Simulation summary

DD-PBE0 on HSE06 geometries run on monoclinic hafnia, defect pair of indium at the hafnium position and tantalum at the hafnium position, charge -1, spin 1/2, about C1 symmetry, nucleus: O with 1 Hf at 2.01 Å, 1 Ta at 2.01 Å and 1 In at 2.24 Å, 2.01 Å from the atom with the most spin finished: isotropic ¹⁷O hyperfine coupling a = 4.66 MHz, axial ¹⁷O hyperfine coupling b (A∥ = a + 2b) = -2.81 MHz, net spin on the atom (in its Voronoi cell) = 0.033 electrons
RPBE//r2SCAN+rVV10 run on bare (001) face of tetragonal-phase SrTiO3, terminated by a SrO plane, etch step SF6(g) → 2 F (each on 2 Sr) + SF4 (on 1 Sr), where the SF4 is held only through its F, with no bond from its S to the surface (SF6 breaking its S-F bond), 1.21 nm² surface cell (remark: not checked against measurements) finished: adsorption energy before reaction (negative if bound) = 0.13 eV, reaction energy (from the separated reactants to the product) = -1.10 eV
PBE0-D3(BJ) on r2SCAN+rVV10 geometries run on amorphous Ta3N5, reaction Ta-N + HCl → Ta-Cl + H-N of one molecule with one Ta-N bond, at one 2.12 Å bond picked as typical, with the attacked Ta bonded to 6 N, and the leaving N to 4 Ta at angles of 88°, 99° and 171° to the bond (remark: a learned potential made the glass; the molecule splits at another bond first; the attacked bond doesn't fully break) finished: calculated gap of the cell at Γ (in the product) = 2.91 eV
PBEsol + Kubo-Greenwood run on non-crystalline Ru36Al24N40, melt-and-quench structure, atoms held fixed (remark: the same calculation in r2SCAN missed its lab check on glasses; the true value may be far higher, owing to localization; some light atoms bonded to each other; its elements have begun to separate, so it may depend on the cell's size; a learned potential made the glass) finished: residual resistivity = 342 μΩ cm
GGA-PBEsol run on one adsorbed N atom on an Au(100) substrate (remark: the same calculation in r2SCAN+rVV10 missed its lab check on barriers) finished: hopping diffusion barrier in the easiest direction = 0.307 eV
RPBE//r2SCAN+rVV10 run on otherwise clean GaAs(110) surface, reaction CH3* + H* → CH4(g) (recombinative desorption) at two top atoms that face each other across a trough (Ga-CH3 and As-H), 1.35 nm² surface cell (remark: r2SCAN+rVV10 missed its lab check on barriers) finished: activation barrier = 1.17 eV, reverse barrier (from the adsorbed products) = 2.11 eV
r²SCAN run on amorphous InGaZnO4 (cooled at 270 K/ps), In atom (bonded to 5 O; to 6 O without the defect; 2.54 Å from the defect) at an O vacancy with one H 4.0 Å away (charge -1; as H on metal; the missing O was bonded to 2 In and 1 Ga; the metals nearest to the vacant site are Zn at 1.7 Å, In at 2.0 Å, In at 2.5 Å, Zn at 3.0 Å and Ga at 3.5 Å) (remark: such values missed their lab check, which had only other elements; a learned potential made the glass; it may ionize in a larger cell; metals trap two of the electrons, and in HSE06 such forms are almost never as stable as charge +1) finished: quadrupole coupling C_Q of ¹¹⁵In = 208 MHz, field-gradient asymmetry η = 0.02
HSE06 on r2SCAN+rVV10 geometries run on ZrO2, polar orthorhombic Pca21 structure, O sublattice 3.12% vacant with no charge compensation, (111) film at 0% biaxial strain, Zr32O62 cell, lowest unconstrained path found for polarization reversal in 32 formula units finished: calculated band gap (at the transition state) = 1.94 eV
r²SCAN run on WSi2 [I4/mmm], dissolved Be, rich limits set by the pure elements or spontaneous vacancies, ignoring other compounds (remark: not checked against measurements; may not be converged with the cell's size; this route is in doubt) finished: equilibrium activation energy of diffusion as an interstitial, from its most stable site (W-rich) = 5.75 eV, equilibrium activation energy of diffusion as an interstitial, from its most stable site (Si-rich) = 5.28 eV
r²SCAN run on tetragonal molybdenum disilicide [No. 139], O bound to the Si vacancy, 2 Si and 1 Mo around the oxygen atom finished: shortest O-Si distance = 1.84 Å, shortest O-Mo distance = 2.10 Å, distance of O from the nearest ideal Si site (a vacated one) = 0.87 Å
r2SCAN-D4//ωB97X-D3(BJ) run on the gas-phase protolysis WF5I + HI → WF4I2 + HF (remark: the same calculation in ωB97M-V missed its lab check on activation energies; part of the path wasn't followed, so the barrier may be higher) finished: activation enthalpy at 298 K (from separated reactants, singlet path) = 93.3 kJ/mol
transition-state theory on HSE06-D3(BJ)//r2SCAN+rVV10 with a ωB97M-V cluster correction run on (000-1) face of 4H-SiC with one hydrogen atom bonded to every surface carbon atom, etch step (*Si)3CH + NF2(g) → (*Si)3C• + NHF2(g) (NF2• taking H), 0.98 nm² surface cell (remark: r2SCAN+rVV10 missed its lab check on barriers; on the hexagonally stacked one of this polytype's two terraces; semilocal DFT tends to lower or remove radicals' barriers; the products lie above the transition state) finished: log10 of the rate of crossing the barrier in s⁻¹ (from the gas at 1 Torr, per free site, 25 °C) = -12.1, log10 of the rate of crossing the barrier in s⁻¹ (from the gas at 1 Torr, per free site, 250 °C) = -5.8, log10 of the rate of crossing the barrier in s⁻¹ (from the gas at 1 Torr, per free site, 600 °C) = -2.2
BEEF-vdW + harmonic transition-state theory on rescaled rev-vdW-DF2 geometries and vibrations run on oxygen diffusion toward the stepped Ru(10-15) surface from below, 4.9 O/nm² adlayer (5 per cell), initial state: weakest-bound atom at its most stable site up to 2.15 Å deep, final state: at its most stable surface site, others adsorbed throughout (remark: not checked against measurements) finished: log10 of the rate constant in s⁻¹ (200 °C) = 12.4, log10 of the rate constant in s⁻¹ (300 °C) = 12.5, log10 of the rate constant in s⁻¹ (400 °C) = 12.5
r²SCAN run on Sb_Si substituent at a Si dangling-bond site with three N back-bonds near the Si3N4/polar-GaN interfaces, 5.1 Å from the N-face GaN (000-1) interface (interface 2) into the amorphous Si3N4 (remark: one site in one model; the same calculation in HSE06 missed its lab check) finished: transition level above valence band of GaN (0/-1) = 2.02 eV
r2SCAN+rVV10 run on amorphous SiO2 with 4.1 OH per nm², reaction O-H* + O-Ti(C5Me5)(OMe)2* → (O)2Ti(C5Me5)(OMe)* + MeOH (later ligand exchange; following O-H* + Ti(C5Me5)(OMe)3 → O-Ti(C5Me5)(OMe)2* + MeOH; the grafted Ti is bonded to one O of the surface), 1.45 nm² cell (remark: may be largely strain; one patch of a glass that a learned potential made) finished: calculated gap of the thin slab with its surface states (after the step, with any gaseous product gone) = 3.35 eV
TASK on r2SCAN geometries run on calcium-doped InAs (F-43m) with a dopant concentration of 5.6×10²⁰ atoms/cm³ (3.12% of the indium replaced), regular array of uncharged dopant atoms, r2SCAN+rVV10-optimized cell of the undoped host, spin-orbit effects omitted (remark: not checked against measurements) finished: shift of the valence band edge on doping (aligned at the host's cores) = 0.019 eV, spectral weight kept by the valence band edge = 97 %, share of the valence band edge on Ca = 1.5 %, shift of the conduction band edge on doping (aligned at the host's cores) = 0.129 eV, spectral weight kept by the conduction band edge = 91 %, share of the conduction band edge on Ca = 0.1 %
r²SCAN run on amorphous Ga-Zn oxide (Ga:Zn = 1:1), Zn atom (bonded to 4 O; 3.26 Å from the defect) at an O vacancy (charge 0; the missing O was bonded to 2 Ga and 1 Zn; nearest metals Ga at 1.5 Å, Ga at 1.6 Å, Zn at 2.3 Å, Zn at 3.3 Å and Ga at 3.6 Å) (remark: such values missed their lab check; a learned potential made the glass) finished: quadrupole coupling C_Q of ⁶⁷Zn = 18.1 MHz, field-gradient asymmetry η = 0.14
optB88-vdW//rev-vdW-DF2 run on dissociation of adsorbed cyclo[CH(SiI2)CHCHCHCH] into adsorbed Cp and adsorbed SiI2 on Ni/Si-terminated NiSi(010), with axes b < a < c (remark: not checked against measurements; a bond is so stretched that an adsorbate may be little more than its pieces) finished: reaction energy (each species adsorbed separately) = -0.22 eV
HISS run on O-vacancy–F complex near the interface of SiO2 on the basal polar faces of 4H-SiC, 5.0 Å deep in amorphous SiO2 measured from interface 1, SiO2 on the (0001) Si face of 4H-SiC (remark: one site in one model; one charge is only metastable; the same calculation in HSE06 missed its lab check) finished: transition level above valence band of 4H-SiC (0/-1) = 3.78 eV
RPBE//r2SCAN+rVV10 run on Rh(111) slab, initially bare, with Cl surface coverage of 4.0 atoms per square nanometre, removal of one surface atom as Rh(g), 0.75 nm² surface cell (remark: not checked against measurements; an upper bound; r2SCAN+rVV10's magnetism here may be an artefact) finished: removal energy (at the easiest site found, with any ligands taken from the surface) = 5.75 eV
HSE run on Al4Sb3As [P-43m], interstitial W, an ordered alloy (remark: a lower state may be missing; this method missed its lab check) finished: highest stable charge = 2 e, lowest stable charge = 0.00 e
r2SCAN+rVV10 run on polar orthorhombic Pca21 phase of HfO2 with sulfur on 3.12% of the anion sites, Hf32O62S2 cell at its equilibrium lattice parameters finished: density = 10.444 g/cm³, effective polar phonon frequency = 301 cm-1
HSE06 ΔSCF on r2SCAN geometries run on amorphous indium-zinc oxide (2:1 In:Zn), O atom (of those within 4 Å) whose 1s level changes most at interstitial H (charge -1) (remark: not checked against measurements; a learned potential made the glass; without the cell's charged background, about 0.2 eV higher per unit of positive charge; some sites may ionize in a larger cell; some sites aren't minima in HSE06; some sites include a lasting rearrangement of the glass; most sites probably have a lower form) finished: core-level O 1s binding-energy shift (relative to its element's mean in the defect-free film, mean over 33 sites) = -0.35 eV, core-level O 1s binding-energy shift (relative to its element's mean in the defect-free film, lowest of 33 sites) = -1.11 eV, core-level O 1s binding-energy shift (relative to its element's mean in the defect-free film, highest of 33 sites) = 0.42 eV, core-level O 1s binding-energy shift (relative to its element's mean in the defect-free film, mean over the 4 sites where it's bonded to 2 In and 1 Zn) = -0.54 eV, core-level O 1s binding-energy shift (relative to its element's mean in the defect-free film, mean over the 4 sites where it's bonded to 2 In and 2 Zn) = -0.21 eV, core-level O 1s binding-energy shift (relative to its element's mean in the defect-free film, mean over the 6 sites where it's bonded to 3 In) = -0.64 eV
r2SCAN+rVV10//rev-vdW-DF2 run on Al(CH3)2Cl adsorbate on the Al termination of Al3Ta(110) with an existing CH3 adlayer (8.6 CH3 nm⁻²), surface cell area 1.4 nm² (remark: the same calculation in rev-vdW-DF2 missed its lab check on clean surfaces; the layer has a lower arrangement that the search missed) finished: adsorption energy (negative if bound) = -0.62 eV
harmonic transition-state theory on RPBE//rev-vdW-DF2 run on reaction Cu(hfac)2* + H* → Cu(hfac)* + Hhfac* on Cu(111), Hhfac: hexafluoroacetylacetone (enol), hfac: hexafluoroacetylacetonate (remark: a lower path, on which other bonds change too, may exist; only an estimate, as no saddle converged) finished: log10 of the backward rate constant in s⁻¹ (300 °C, per site at unit coverages) = -5.0
HISS run on near-interface V_O, monoclinic HfO2(001) on amorphous SiO2, at a depth of 2.0 Å in amorphous SiO2 from interface 1 (remark: one site in one model; a metastable level in HSE06; a nearby site is lower; a lower state of another sort isn't counted; the same calculation in HSE06 missed its lab check) finished: transition level above valence band of monoclinic HfO2 (+1/0) = 4.87 eV
r²SCAN run on Hf at the coincidence heterointerface of Cu(111) on Si-terminated 3C-SiC(111), site of lowest segregation energy, one solute atom per 0.72 nm², near-coincidence match of 13:9 surface cells, in-plane rotation 13.9°, misfit accommodated by straining SiC -1.4% and -1.4% (remark: an idealized interface, with no sites tried inside the SiC) finished: shortest Hf-Cu distance from the solute = 2.57 Å, shortest Hf-C distance from the solute = 2.59 Å, shortest Hf-Si distance from the solute = 2.72 Å, Bader charge of the Hf solute = 1.57 e, Hirshfeld magnetic moment of the Hf solute = 0.00 μB, Voronoi volume of the Hf solute = 13.3 Å³
harmonic transition-state theory on r2SCAN+rVV10//rev-vdW-DF2 run on the reaction AlH3(N(CH3)3)* → AlH2(N(CH3)3)* + H* on Al/Cu-terminated η2-CuAl(001) (axes b < c < a) (remark: the same calculation in rev-vdW-DF2 missed its lab check on barriers) finished: log10 of the forward rate constant in s⁻¹ (200 °C) = 6.0, log10 of the forward rate constant in s⁻¹ (300 °C) = 7.3, log10 of the forward rate constant in s⁻¹ (400 °C) = 8.2, log10 of the backward rate constant in s⁻¹ (300 °C, per site at unit coverages) = 10.4, log10 of the reaction probability per collision from the gas (300 °C) = 0.0
HSE run on Ga vacancy near the interface of Si3N4 on the polar faces of Al0.25Ga0.75N, 3.9 Å into the Al0.25Ga0.75N from interface 2, the N face, (000-1), of Al0.25Ga0.75N against Si3N4, at a site bonded to 4 N, Fermi level at the VBM of Al0.25Ga0.75N, against α-Ga (remark: one site in one model; the defect moves or rebonds away from this site; not converged with the cell's size; a hybrid's energy for a metal is a doubtful reference; not checked against measurements) finished: formation energy (charge -3) = 13.77 eV
r2SCAN molecular dynamics run on bare cubic TaN(100), recoil ejection of N from the surface, cell 0.77 nm², 0 K, highest N in the slab (5 N-Ta bonds to the surface) recoiling with 10.02 eV at 25° from the outward normal, azimuth random and open, single trajectory finished: rise of the N (at 5.43 fs) = 0.57 Å, rise of the N (at 10.38 fs) = 1.05 Å, rise of the N (at 15.91 fs) = 1.52 Å, rise of the N (at 23.6 fs) = 2.01 Å, rise of the N (at 35.5 fs) = 2.54 Å, rise of the N (at 50.67 fs) = 3.00 Å
r2SCAN+rVV10//rev-vdW-DF2 run on Ir(100) with adsorbed CH (remark: the same calculation in rev-vdW-DF2 missed its lab check) finished: formation energy (against CH4(g) and H2(g)) = 0.13 eV
HSE run on near-interface O vacancy with added SH, for a-HfO2 on a-In2O3, at a depth of 0.6 Å in amorphous In2O3 from interface 1 (remark: one site in one model; one charge is only metastable; the glass itself may hold the carrier; the passivant doesn't stay bonded at the defect; includes a wider rearrangement of the stack; its depth differs with its charge; this method missed its lab check) finished: transition level above valence band of amorphous In2O3 (+5/+4) = 2.28 eV